DFT results

PBEsol gives Cd2SSe3Zn2 in P3m1 (remark: doubtful) a mean electronic relative permittivity of 7.331 and a long-wavelength refractive index (mean over directions) of 2.708.

LDA gives GeIn2O5Zn in P3m1 (remark: doubtful) a hole mass (harmonic mean over directions) of 1.514 m_e.